Relaxed structures from a DFT study of SiH2CH3 adsorbed on Si-terminated TaSi2(10-12) precovered with 17.7 Ta per nm²

They can include metastable forms and reference structures, such as a clean host or a free molecule. Learned potentials proposed many of the starting structures, and made any amorphous part.

A slab (CH5Si61Ta54), relaxed in rev-vdW-DF2 with the first 45 atoms held:
121
Lattice="14.3049 0 0 -4.6427 10.6756 0 0 0 27.5" pbc="T T F"
Si 10.787 1.638 6
Si 6.519 2.264 6.038
Si -0.298 5.197 6
Si 9.74 5.822 6.038
Si 2.923 8.755 6
Si -1.344 9.381 6.038
Si 13.721 0.529 6.488
Si 2.636 4.087 6.488
Si 5.857 7.646 6.488
Ta 8.317 0.564 6.88
Si 4.068 1.101 6.86
Ta 11.538 4.123 6.88
Si 7.289 4.66 6.86
Ta 0.454 7.681 6.88
Si 10.509 8.218 6.86
Ta 0.257 3.004 7.31
Ta 3.478 6.563 7.31
Ta 6.698 10.121 7.31
Ta 1.67 0.107 7.74
Ta 4.891 3.665 7.74
Ta 8.112 7.224 7.74
Si 9.069 3.049 7.759
Si -2.015 6.607 7.759
Si 1.205 10.166 7.759
Si 12.182 1.921 8.132
Si 1.098 5.48 8.132
Si 4.319 9.038 8.132
Si 6.761 2.045 8.581
Si 2.493 2.671 8.62
Si 9.981 5.604 8.581
Si 5.714 6.229 8.62
Si -1.103 9.162 8.581
Si 8.935 9.788 8.62
Si 9.695 0.936 9.069
Si -1.389 4.494 9.069
Si 1.831 8.053 9.069
Si 0.042 1.508 9.442
Si 3.263 5.067 9.442
Si 6.483 8.625 9.442
Ta 4.291 0.971 9.461
Ta 7.512 4.53 9.461
Ta 10.733 8.088 9.461
Ta 10.536 3.411 9.891
Ta -0.548 6.97 9.891
Ta 2.672 10.528 9.891
Ta 0.861 4.049 10.341
Ta 4.088 7.623 10.32
Ta 11.952 0.485 10.353
Si 5.027 3.443 10.363
Si 8.255 7.002 10.354
Si -2.833 10.566 10.357
Si 8.142 2.322 10.718
Si 11.37 5.877 10.692
Si 0.302 9.45 10.69
Si 1.721 6.595 11.146
Si 2.738 2.446 11.221
Si 12.808 2.996 11.208
Si 5.952 5.999 11.178
Si 9.195 9.558 11.201
Si 4.915 10.159 11.194
Si 8.9 4.841 11.638
Si -2.167 8.398 11.611
Si 5.673 1.309 11.651
Si 10.276 1.93 12.011
Si -0.822 5.518 12.025
Si 2.433 9.061 12.002
Ta 3.496 4.927 12.103
Ta 6.717 8.469 12.076
Ta 0.329 1.369 12.187
Ta 3.359 0.178 12.416
Ta 6.552 3.779 12.416
Ta 9.798 7.307 12.411
Ta 7.941 0.855 12.837
Ta 11.174 4.403 12.8
Ta 0.116 7.941 12.755
Si 1.052 4.034 12.941
Si 4.192 7.418 12.924
Si 12.029 0.265 13.002
Si 6.786 6.226 13.526
Si 10.062 9.731 13.554
Si 3.298 2.731 13.708
Si 12.821 2.83 13.833
Si 1.971 6.58 13.796
Si 5.078 10.001 13.88
Ta -2.145 8.316 14.241
Ta 5.506 1.4 14.291
Ta 8.85 4.876 14.294
Ta 10.399 1.859 14.537
Ta 2.571 9.115 14.544
Si 7.626 2.754 14.623
Ta -0.673 5.431 14.556
Si -0.091 9.758 14.553
Si 10.922 6.234 14.656
Ta 5.105 4.439 14.816
Ta 8.388 7.903 14.81
Ta 2.195 0.474 14.898
Ta 5.441 7.814 15.119
Ta 13.358 0.665 15.18
Ta 0.678 2.76 15.158
Ta 2.314 4.69 15.326
Ta 11.484 4.053 15.946
Ta 0.506 7.618 15.925
Ta 8.296 0.661 15.979
Ta 6.725 9.925 16.007
Ta 3.259 6.922 16.181
Ta 10.363 9.057 16.228
Ta 3.733 2.237 16.313
Ta 7.059 5.729 16.261
H -0.531 2.049 16.496
Ta -1.996 6.791 16.748
Ta 1.061 10.55 16.671
Ta 8.967 3.365 16.797
Ta 6.279 2.69 16.866
Ta 9.614 6.143 16.906
Ta -1.421 9.495 16.967
Si 10.791 1.569 17.113
H 7.942 1.78 17.637
H 6.951 9.799 18.107
C 11.422 0.221 18.386
H 12.379 0.528 18.828
H 10.647 0.154 19.163

A slab (CH5Si61Ta54), relaxed in rev-vdW-DF2 with the first 45 atoms held:
121
Lattice="14.3049 0 0 -4.6427 10.6756 0 0 0 27.5" pbc="T T F"
Si 10.787 1.638 6
Si 6.519 2.264 6.038
Si -0.298 5.197 6
Si 9.74 5.822 6.038
Si 2.923 8.755 6
Si -1.344 9.381 6.038
Si 13.721 0.529 6.488
Si 2.636 4.087 6.488
Si 5.857 7.646 6.488
Ta 8.317 0.564 6.88
Si 4.068 1.101 6.86
Ta 11.538 4.123 6.88
Si 7.289 4.66 6.86
Ta 0.454 7.681 6.88
Si 10.509 8.218 6.86
Ta 0.257 3.004 7.31
Ta 3.478 6.563 7.31
Ta 6.698 10.121 7.31
Ta 1.67 0.107 7.74
Ta 4.891 3.665 7.74
Ta 8.112 7.224 7.74
Si 9.069 3.049 7.759
Si -2.015 6.607 7.759
Si 1.205 10.166 7.759
Si 12.182 1.921 8.132
Si 1.098 5.48 8.132
Si 4.319 9.038 8.132
Si 6.761 2.045 8.581
Si 2.493 2.671 8.62
Si 9.981 5.604 8.581
Si 5.714 6.229 8.62
Si -1.103 9.162 8.581
Si 8.935 9.788 8.62
Si 9.695 0.936 9.069
Si -1.389 4.494 9.069
Si 1.831 8.053 9.069
Si 0.042 1.508 9.442
Si 3.263 5.067 9.442
Si 6.483 8.625 9.442
Ta 4.291 0.971 9.461
Ta 7.512 4.53 9.461
Ta 10.733 8.088 9.461
Ta 10.536 3.411 9.891
Ta -0.548 6.97 9.891
Ta 2.672 10.528 9.891
Ta 11.954 0.487 10.348
Ta 0.862 4.042 10.342
Ta 4.085 7.616 10.301
Si 5.025 3.439 10.362
Si 8.274 7.004 10.371
Si -2.833 10.561 10.358
Si 8.155 2.329 10.722
Si 11.351 5.887 10.72
Si 0.298 9.454 10.687
Si 1.727 6.577 11.132
Si 2.735 2.437 11.221
Si 12.795 2.995 11.217
Si 5.948 5.993 11.179
Si 9.186 9.548 11.202
Si 4.917 10.167 11.179
Si 5.667 1.306 11.648
Si -2.169 8.389 11.606
Si 8.901 4.857 11.662
Si 10.291 1.919 12.026
Si -0.823 5.511 12.018
Ta 6.694 8.468 12.045
Si 2.443 9.046 11.975
Ta 3.498 4.909 12.109
Ta 0.333 1.373 12.173
Ta 3.351 0.172 12.432
Ta 6.559 3.773 12.413
Ta 9.772 7.326 12.503
Ta 0.144 7.932 12.739
Ta 7.934 0.828 12.812
Ta 11.174 4.407 12.825
Si 1.054 4.003 12.948
Si 4.208 7.421 12.885
Si 12.041 0.167 13.016
Si 6.759 6.264 13.536
Si -4.164 9.757 13.505
Si 3.287 2.691 13.716
Si 12.823 2.772 13.81
Si 2.008 6.577 13.804
Si 5.121 10.028 13.84
Ta -2.058 8.281 14.207
Ta 5.531 1.406 14.287
Ta 8.806 4.931 14.345
Ta -0.658 5.412 14.544
Ta 2.57 9.121 14.511
Ta 10.435 1.823 14.581
Si 7.678 2.737 14.589
Si -0.063 9.768 14.568
Si 10.933 6.24 14.69
Ta 5.118 4.38 14.782
Ta 8.094 8.252 14.786
Ta 2.184 0.466 14.94
Ta 5.369 7.883 15.113
Ta 13.343 0.59 15.151
Ta 0.63 2.777 15.17
Ta 2.336 4.666 15.295
Ta 8.225 0.589 15.923
Ta 11.572 4.031 15.886
Ta 0.529 7.604 15.916
Ta 10.386 8.869 16.071
Ta 6.488 10.129 16.155
Ta 3.789 2.259 16.322
Ta 6.954 5.807 16.307
Ta 3.204 6.985 16.256
Ta 9.039 3.269 16.743
Ta 1.05 10.65 16.689
Ta -1.973 6.703 16.75
Ta 6.381 2.827 16.889
Ta 9.57 6.064 16.906
Ta -1.437 9.443 16.926
H 6.382 4.866 17.968
H 7.897 3.054 18.347
Si 7.979 4.897 18.594
C 7.558 4.761 20.43
H 6.684 4.116 20.601
H 7.348 5.758 20.842
H 8.416 4.335 20.971

A slab (CH5Si61Ta54), relaxed in rev-vdW-DF2 with the first 45 atoms held:
121
Lattice="14.3049 0 0 -4.6427 10.6756 0 0 0 27.5" pbc="T T F"
Si 10.787 1.638 6
Si 6.519 2.264 6.038
Si -0.298 5.197 6
Si 9.74 5.822 6.038
Si 2.923 8.755 6
Si -1.344 9.381 6.038
Si 13.721 0.529 6.488
Si 2.636 4.087 6.488
Si 5.857 7.646 6.488
Ta 8.317 0.564 6.88
Si 4.068 1.101 6.86
Ta 11.538 4.123 6.88
Si 7.289 4.66 6.86
Ta 0.454 7.681 6.88
Si 10.509 8.218 6.86
Ta 0.257 3.004 7.31
Ta 3.478 6.563 7.31
Ta 6.698 10.121 7.31
Ta 1.67 0.107 7.74
Ta 4.891 3.665 7.74
Ta 8.112 7.224 7.74
Si 9.069 3.049 7.759
Si -2.015 6.607 7.759
Si 1.205 10.166 7.759
Si 12.182 1.921 8.132
Si 1.098 5.48 8.132
Si 4.319 9.038 8.132
Si 6.761 2.045 8.581
Si 2.493 2.671 8.62
Si 9.981 5.604 8.581
Si 5.714 6.229 8.62
Si -1.103 9.162 8.581
Si 8.935 9.788 8.62
Si 9.695 0.936 9.069
Si -1.389 4.494 9.069
Si 1.831 8.053 9.069
Si 0.042 1.508 9.442
Si 3.263 5.067 9.442
Si 6.483 8.625 9.442
Ta 4.291 0.971 9.461
Ta 7.512 4.53 9.461
Ta 10.733 8.088 9.461
Ta 10.536 3.411 9.891
Ta -0.548 6.97 9.891
Ta 2.672 10.528 9.891
Ta 4.081 7.617 10.281
Ta 11.953 0.495 10.351
Si 5.025 3.443 10.367
Ta 0.866 4.049 10.363
Si 8.256 6.999 10.351
Si -2.834 10.566 10.367
Si 8.165 2.325 10.711
Si 11.361 5.883 10.717
Si 0.289 9.444 10.684
Si 2.743 2.446 11.227
Si 12.799 3.002 11.234
Si 5.946 5.981 11.168
Si 1.723 6.58 11.162
Si 9.188 9.56 11.189
Si 4.921 10.166 11.168
Si 5.682 1.302 11.639
Si 8.908 4.844 11.644
Si -2.174 8.388 11.615
Si 10.3 1.926 12.044
Si -0.816 5.52 12.039
Ta 6.691 8.461 12.041
Si 2.415 9.07 11.965
Ta 3.509 4.916 12.138
Ta 0.327 1.37 12.188
Ta 3.371 0.18 12.423
Ta 6.576 3.751 12.416
Ta 9.745 7.321 12.442
Ta 7.952 0.832 12.806
Ta 11.171 4.421 12.838
Si 4.162 7.487 12.806
Ta 0.128 7.947 12.766
Si 12.023 0.203 13.013
Si 1.058 4.01 12.99
Si 6.764 6.223 13.515
Si 10.013 9.707 13.537
Si 3.35 2.69 13.708
Si 5.105 9.985 13.837
Si 12.82 2.806 13.863
Si 1.979 6.596 13.891
Ta -2.134 8.329 14.228
Ta 5.571 1.334 14.28
Ta 8.81 4.887 14.306
Ta 2.529 9.139 14.498
Ta 10.423 1.806 14.611
Si 7.678 2.699 14.61
Ta -0.694 5.417 14.575
Si -0.125 9.777 14.617
Si 10.826 6.318 14.675
Ta 2.078 0.482 14.848
Ta 5.224 4.297 14.829
Ta 8.212 8.072 14.843
Ta 5.331 7.769 15.036
Ta 13.324 0.615 15.17
Ta 0.645 2.823 15.22
Ta 2.497 4.672 15.299
Ta 8.27 0.553 15.932
Ta 11.477 4.114 15.884
Ta 0.433 7.619 15.944
Ta 10.33 9.015 16.194
Ta 6.518 9.96 16.158
Ta 3.799 2.136 16.293
Ta 6.996 5.728 16.346
Ta 3.106 7.258 16.463
Ta 9.01 3.332 16.722
Ta -2.075 6.826 16.748
Ta 1.17 10.444 16.744
Ta 6.347 2.603 16.887
Ta 9.549 6.141 16.914
Ta -1.466 9.587 16.935
Si 5.576 7.78 17.545
H 6.454 6.517 18.125
H 4.154 7.55 18.269
H 6.931 10.04 18.276
C 6.296 9.191 18.67
H 5.471 9.663 19.222
H 6.998 8.72 19.376

A slab (CH5Si61Ta54), relaxed in rev-vdW-DF2 with the first 45 atoms held:
121
Lattice="14.3049 0 0 -4.6427 10.6756 0 0 0 27.5" pbc="T T F"
Si 10.787 1.638 6
Si 6.519 2.264 6.038
Si -0.298 5.197 6
Si 9.74 5.822 6.038
Si 2.923 8.755 6
Si -1.344 9.381 6.038
Si 13.721 0.529 6.488
Si 2.636 4.087 6.488
Si 5.857 7.646 6.488
Ta 8.317 0.564 6.88
Si 4.068 1.101 6.86
Ta 11.538 4.123 6.88
Si 7.289 4.66 6.86
Ta 0.454 7.681 6.88
Si 10.509 8.218 6.86
Ta 0.257 3.004 7.31
Ta 3.478 6.563 7.31
Ta 6.698 10.121 7.31
Ta 1.67 0.107 7.74
Ta 4.891 3.665 7.74
Ta 8.112 7.224 7.74
Si 9.069 3.049 7.759
Si -2.015 6.607 7.759
Si 1.205 10.166 7.759
Si 12.182 1.921 8.132
Si 1.098 5.48 8.132
Si 4.319 9.038 8.132
Si 6.761 2.045 8.581
Si 2.493 2.671 8.62
Si 9.981 5.604 8.581
Si 5.714 6.229 8.62
Si -1.103 9.162 8.581
Si 8.935 9.788 8.62
Si 9.695 0.936 9.069
Si -1.389 4.494 9.069
Si 1.831 8.053 9.069
Si 0.042 1.508 9.442
Si 3.263 5.067 9.442
Si 6.483 8.625 9.442
Ta 4.291 0.971 9.461
Ta 7.512 4.53 9.461
Ta 10.733 8.088 9.461
Ta 10.536 3.411 9.891
Ta -0.548 6.97 9.891
Ta 2.672 10.528 9.891
Ta 11.948 0.491 10.338
Ta 0.861 4.048 10.347
Si 8.254 7.002 10.347
Ta 4.088 7.617 10.327
Si 5.029 3.443 10.366
Si -2.832 10.564 10.364
Si 8.148 2.33 10.72
Si 11.369 5.887 10.697
Si 0.306 9.45 10.687
Si 2.73 2.434 11.212
Si 12.801 2.997 11.205
Si 5.945 5.988 11.181
Si 1.718 6.595 11.153
Si 9.185 9.554 11.186
Si 4.915 10.158 11.191
Si 5.689 1.31 11.649
Si 8.901 4.845 11.62
Si -2.175 8.394 11.621
Si 10.286 1.935 12.031
Si -0.819 5.52 12.025
Si 2.442 9.054 11.994
Ta 3.482 4.911 12.103
Ta 6.709 8.465 12.064
Ta 0.311 1.356 12.174
Ta 3.379 0.189 12.413
Ta 6.559 3.779 12.429
Ta 9.767 7.305 12.424
Ta 7.951 0.853 12.839
Ta 11.176 4.418 12.794
Ta 0.112 7.961 12.761
Si 12.023 0.252 12.967
Si 1.028 3.975 12.956
Si 4.193 7.382 12.961
Si 6.819 6.242 13.518
Si 10.001 9.689 13.534
Si 3.355 2.694 13.668
Si 12.795 2.799 13.816
Si 1.934 6.557 13.792
Si 5.116 9.994 13.838
Ta 5.543 1.385 14.29
Ta 8.896 4.875 14.254
Ta -2.134 8.371 14.259
Ta 2.592 9.088 14.52
Ta 10.411 1.846 14.589
Ta -0.679 5.439 14.552
Si 10.901 6.303 14.648
Si -0.083 9.793 14.618
Si 7.613 2.789 14.653
Ta 2.063 0.495 14.811
Ta 5.054 4.438 14.808
Ta 8.342 7.957 14.872
Ta 13.316 0.612 15.131
Ta 5.493 7.844 15.133
Ta 0.566 2.785 15.209
Ta 2.303 4.628 15.268
Ta 8.299 0.619 15.893
Ta 11.509 4.116 15.885
Ta 0.507 7.62 15.936
Ta 3.301 6.854 16.115
Ta 6.585 10.066 16.052
Ta 7.096 5.57 16.199
Ta -3.939 9.087 16.242
Ta 3.683 2.158 16.342
Ta 9.002 3.343 16.732
Ta -2.013 6.868 16.737
Ta 1.213 10.45 16.757
Ta 6.304 2.565 16.902
Ta 9.61 6.121 16.908
Ta -1.406 9.673 16.993
H 3.377 2.17 18.234
Si 4.324 0.841 18.586
H -1.563 10.36 18.786
C 4.442 1.221 20.432
H 5.057 2.118 20.595
H 3.448 1.388 20.872
H 4.922 0.378 20.951
